Simulation summary

orthorhombic TiTaAl6 in Cmmm, neutral Al antisite on the Ti site (Al_Ti), pure-element reservoirs, 32-atom supercell by GGA-PBE (remark: doubtful: it includes the strain energy of another functional's geometry) -> formation energy 2.57 eV
orthorhombic Na4Cl3Br in Immm, neutral Cl vacancy (V_Cl) (site 1 of 2), -0.75% biaxial (100) strain, 32-atom supercell, elemental reference states by r²SCAN+rVV10 (remark: doubtful: it includes the strain energy of another functional's geometry) -> formation energy 5.06 eV
BiSbSe2Te in R3m, sheet, 2 layers by PBE+D3(BJ) -> mean distance to the nearest neighbour 2.900 Å, height between the outermost atoms 16.86 Å, mean spacing of the layers 9.638 Å
orthorhombic ScGaO3(001) slab in Pnma, thickness t = 7.5 Å by DFT-LDA -> electron affinity 4.15 eV
trigonal HfNbSnS6 in P3m1, Cl on the S site (Cl_S) (site 5 of 6), 1 of 24 replaced by r2SCAN meta-GGA (remark: doubtful: it includes the strain energy of another functional's geometry) -> substitution energy -1.09 eV
orthorhombic TaNbAsP(010) slab in Imm2, thickness t = 5.1 Å by GGA-PBE -> density of states within about 0.2 eV of the Fermi level 0.921 states/eV per atom
tetragonal MoSiC2 in P-4m2, B on the C site (B_C), x_B = 12.5% by r2SCAN meta-GGA -> lattice constant a 3.151 Å, lattice constant c 4.808 Å, mean distance from the doped site to its 4 nearest neighbours 2.088 Å, change in volume per atom 1.540 %
3R-MoSSe in R3m, atomically thin sheet, 1L by r2SCAN meta-GGA -> hole mass (harmonic mean over directions) 0.657 m_e